Calculated properties

Task: estimate the DFT-HSE06 result for Ag1 Zr4(001) (#139) (10.6 Å thick layer) (remark: doubtful: it includes the strain energy of another functional's geometry).
Answer: surface formation energy 1.33 J m⁻²